Simulation summary

* CsO₂Cl [C2/c, monoclinic]: PBEsol (remark: doubtful) average volume per atom 27.1 Å³/atom